Hf-on-In substitutional defect near the amorphous HfO₂/amorphous In₂O₃ heterointerface, 1.2 Å deep in the a-In₂O₃ layer measured from interface 1, bonded to 5 O / HSE06 (remark: one site in one model; shallow levels aren't counted) / stable charge across the gap of amorphous In2O3: 1 e